{"compound": "alpha-Al2O3", "system": "O-O pair (O(i)–O(i)), charge -1, spin 1/2, about C1 symmetry, nucleus: Al with 7 O at 1.89 to 2.17 Å, 1.91 Å from the atom with the most spin", "method": "DD-PBE0 on HSE06 geometries", "remark": "this charge is never the stable one", "²⁷Al quadrupolar coupling constant [MHz]": 3.66, "Voronoi spin population of the atom [electrons]": -0.009}
{"compound": "AlN", "system": "O replacing N, charge 0, spin 1/2, about Cs symmetry, nucleus: Al with 3 N at 1.88 to 1.94 Å and 1 O at 2.03 Å, with the most spin, mean of 2 alike", "method": "r2SCAN on HSE06 geometries", "remark": "this charge is never the stable one", "²⁷Al quadrupolar coupling constant [MHz]": 9.41, "Voronoi spin population of the atom [electrons]": 0.194}